formula	space group	system	method	shortest O-Nb interatomic distance [Å]	off-centre distance of oxygen from the closest ideal carbon site (vacated) [Å]
cubic NbC	Fm$\bar{3}$m	bound O–vacancy pair, with the vacancy on the C site,, O coordinated by 6 Nb	r²SCAN	2.39	0.00